First-principles data

compound  symmetry  system  functional  result
ordered W₀.₅Mo₀.₅S₃  P4mm, No. 99  -  DFT-PBEsol  volume 29 Å³ per atom
TaNbO5  I4mm  -  PET-OMat-S (machine-learned potential)  volume 19 Å³ per atom
ErCo6Ni6B6  R-3m  -  DFT-PBE  formation energy -0.4 eV per atom
TaMoS4  -  sheet  r2SCAN+rVV10  work function 6.1 eV